First-principles data

## Rh [#225], random distribution of Re on the Rh sublattice, concentration of 12.0 per 100 host sites
DFT-PBEsol results
typical distance from Re to the nearest Re: 2.69 Å
typical distance from Re to the nearest Rh: 2.63 Å
typical distance from Rh to the nearest Rh: 2.65 Å